{"formula": "initially clean Cu(111) surface with Cl at a coverage of 9.1 × 10¹⁴ cm⁻²", "case": "recoil ejection of Cl from the surface, single trajectory, topmost Cl bonded to 3 Cu atoms of the slab and given 3.021 eV of kinetic energy along the outward normal, 0.66 nm² supercell, T = 0 K", "xc": "r2SCAN molecular dynamics", "normal translational energy E_n of Cl at time 14.62 fs [eV]": 2.32, "normal translational energy E_n of Cl at time 28.21 fs [eV]": 1.61, "normal translational energy E_n of Cl at time 48.31 fs [eV]": 1.01, "normal translational energy E_n of Cl at time 73.52 fs [eV]": 0.65, "normal translational energy E_n of Cl at time 100.31 fs [eV]": 0.49}